formula & system & functional & remark & result \\
\hline
clean TiN(100) surface & reaction CHO2* + H2 → HCOOH + H* at a full inhibitor layer of HCOOH (bound by HCOOH → CHO2* + ½ H2; 5.6 per nm²), 1.78 nm² cell, gas at 10 Pa & transition-state theory on r2SCAN+rVV10 & this method missed its lab check on layers' densities and losses; a higher saddle may lie on the way & Arrhenius activation energy of the reaction from the adsorbed state (250 °C) 1.95 eV; log10 of the prefactor of the reaction from the adsorbed state in s⁻¹ (250 °C) 10.4; log10 of the rate constant of the reaction from the adsorbed state in s⁻¹ (250 °C) -8.4; log10 of the reverse rate constant in s⁻¹ (250 °C) 10.7; log10 of the reaction probability per collision (250 °C) -25.5 \\
clean Ru(0001) & HfCl4 adsorbed on a full inhibitor layer of butyltrihydroxysilane (bound by Si(nBu)(OH)3 → SiC4H11O3* + ½ H2; 5.1 per nm²), 1.57 nm² cell & optB88-vdW//r2SCAN+rVV10 & not checked against measurements & molecular adsorption energy (negative if bound) -0.49 eV \\
amorphous HfO2 with 6.7 OH per nm² & reaction Hf(NMe2)4 → HfC8H24N4(H)* (in which the surface's O-H bond parts, with what it took from the surface in brackets; Hf(NMe2)4 = tetrakis(dimethylamido)hafnium) at a full inhibitor layer of isopropanol (bound by iPrOH + OH* → C3H7O* + H2O; 5.0 per nm²), 1.19 nm² cell, gas at 10 Pa & transition-state theory on ωB97M-V//r2SCAN+rVV10 & not checked against measurements; a product has no bond to the surface, and might desorb; one patch of a glass that a learned potential made; the product can fall back, so it assumes a further step that takes 1 s; with estimated vibrations & log10 of the net rate per site in s⁻¹, ignoring competing reactions (150 °C) -29.7; log10 of the net rate per site in s⁻¹, ignoring competing reactions (250 °C) -28.0; log10 of the net rate per site in s⁻¹, ignoring competing reactions (350 °C) -26.9 \\
NH2/NH-terminated amorphous Si3N4 (4.3 NH2/nm², 4.3 NH/nm²) & bis(ethylcyclopentadienyl)ruthenium adsorbed on a full inhibitor layer of 1,2-ethanedithiol (bound by ethanedithiol + NH2* → C2H5S2* + NH3; 3.4 per nm²), 1.16 nm² cell, gas at 10 Pa & transition-state theory on r2SCAN+rVV10 & not checked against measurements; crowded by its periodic images; one patch of a glass that a learned potential made; the reference layer relaxed to a lower form; the slab has a lower form; with estimated vibrations & log10 of the equilibrium fractional coverage by the intact molecule, ignoring reactions (250 °C) -7.8 \\
a-MoO3 surface (4.1 OH nm⁻²) representing the native oxide of molybdenum & reaction O-H* + HfCl4 → O-HfCl3* + HCl at a full inhibitor layer of pyridine (bound by pyridine → C5H4N* + H*; 2.0 per nm²), 1.46 nm² cell, gas at 10 Pa & transition-state theory on optB88-vdW//r2SCAN+rVV10 & not checked against measurements; from a constrained structure, not a true saddle; its electronic state is in doubt; one patch of a glass that a learned potential made; with estimated vibrations & Arrhenius activation energy of the reaction from the adsorbed state (250 °C) 0.73 eV; log10 of the rate constant of the reaction from the adsorbed state in s⁻¹ (250 °C) 6.1 \\
a-Al2O3 slab with 7.2 surface OH per nm² & reaction O-H* + WOCl4 → O-WOCl3* + HCl at a full inhibitor layer of (dimethylamino)trimethylsilane (bound by SiMe3(NMe2) + H* → SiC3H9* + C2H7N; 2.7 per nm²), less one molecule per cell,, 1.11 nm² cell & HSE06-D3(BJ)//r2SCAN+rVV10 & not checked against measurements; one patch of a glass that a learned potential made; the slab has a lower form & transition-state energy (relative to the separated reactants) -0.96 eV; activation barrier (from the adsorbed state) 0.56 eV; shift of the transition-state energy by the inhibitor (inhibited less uninhibited surface, each at its best site) 0.54 eV; reaction energy (from the separated reactants to the adsorbed products) -1.74 eV; reaction energy (from the separated reactants to the separated products) -1.48 eV \\
Mo(110), with half a layer of O in threefold hollows (2×1) & reaction Ru(EtCp)2 → C14H17Ru* + H* (by C-H scission, on the surface's metal atoms; Ru(EtCp)2 = bis(ethylcyclopentadienyl)ruthenium) at a full inhibitor layer of butanethiol (bound by BuSH → C4H9S* + ½ H2; 5.0 per nm²), 1.82 nm² cell, gas at 10 Pa & transition-state theory on rev-vdW-DF2//r2SCAN+rVV10 & not checked against measurements; a structure isn't fully relaxed; from a constrained structure, not a true saddle; with estimated vibrations & log10 of the rate constant of the reaction from the adsorbed state in s⁻¹ (250 °C) -25.6 \\
W(110) surface covered by half a monolayer of oxygen on triply coordinated sites in a (2×1) pattern & reaction [C6H6N]* + MoO2Cl2 → Cl* + [C6H6N]MoO2Cl at a full inhibitor layer of aniline (bound by aniline → C6H6N* + ½ H2; 3.5 per nm²), 1.70 nm² cell, gas at 10 Pa & transition-state theory on rev-vdW-DF2//r2SCAN+rVV10 & not checked against measurements; an unconfirmed saddle; with estimated vibrations & Arrhenius activation energy of the reaction from the adsorbed state (400 °C) 1.71 eV; log10 of the rate constant of the reaction from the adsorbed state in s⁻¹ (400 °C) -1.0; log10 of the reverse rate constant in s⁻¹ (400 °C) 4.5; log10 of the reaction probability per collision (400 °C) -16.0 \\
a-SiO2 slab with 4.1 surface OH per nm² & HfCl4 adsorbed on a full inhibitor layer of (dimethylamino)dimethyl(octyl)silane (bound by SiMe2(nOct)(NMe2) + H* → SiC10H23* + C2H7N; 2.8 per nm²), less one molecule per cell,, 1.45 nm² cell & transition-state theory on optB88-vdW//r2SCAN+rVV10 & not checked against measurements; one patch of a glass that a learned potential made; the reference layer relaxed to a lower form; the slab has a lower form; with estimated vibrations & Arrhenius activation energy of molecular desorption (250 °C) 0.95 eV; log10 of the rate constant of molecular desorption in s⁻¹ (150 °C) 6.2; log10 of the rate constant of molecular desorption in s⁻¹ (250 °C) 8.4; log10 of the rate constant of molecular desorption in s⁻¹ (350 °C) 9.8 \\
bare cubic TaN(100), distorted & reaction Hacac → acac* + H* (by O-H scission, with the H going to the surface's N; Hacac = acetylacetone (enol)), 1.54 nm² cell, gas at 10 Pa & transition-state theory on rev-vdW-DF2//r2SCAN+rVV10 & this method missed its lab check on sticking probabilities; a lower path may exist; a structure isn't fully relaxed; its electronic state is in doubt; the ideal slab's distortion is peculiar to this cell & Arrhenius activation energy of the reaction from the adsorbed state (250 °C) 1.32 eV; log10 of the rate constant of the reaction from the adsorbed state in s⁻¹ (250 °C) 0.4; log10 of the reverse rate constant in s⁻¹ (250 °C) 1.0; log10 of the forward rate per site in s⁻¹, ignoring the reverse reaction (250 °C) 0.4 \\
clean Co(0001) & reaction Hf(OiPr)4 → Hf(OiPr)3* + OiPr* (Hf(OiPr)4 = tetraisopropoxohafnium), 1.47 nm² cell, gas at 10 Pa & transition-state theory on optB88-vdW//r2SCAN+rVV10 & r2SCAN+rVV10 missed its lab check on sticking probabilities; the product can fall back, so it assumes a further step that takes 1 s & log10 of the net rate per site in s⁻¹, ignoring competing reactions (150 °C) 3.8; log10 of the net rate per site in s⁻¹, ignoring competing reactions (250 °C) 3.4; log10 of the net rate per site in s⁻¹, ignoring competing reactions (350 °C) 2.9; log10 of the net rate per site in s⁻¹, ignoring competing reactions (450 °C) 0.6 \\
wurtzite CoO(0001) with 5.7 bridging OH per nm² (a model of native cobalt oxide) & reaction Si(nPr)(OMe)3 → Si(nPr)(OMe)2* + OMe* (Si(nPr)(OMe)3 = trimethoxy(propyl)silane), 1.40 nm² cell & rev-vdW-DF2//r2SCAN+rVV10 & r2SCAN+rVV10 missed its lab check on barriers; a higher saddle may lie on the way; a lower path may exist; includes a rearrangement of the surface; this method nearly closes the oxide's gap & activation barrier (from the adsorbed state) 0.67 eV \\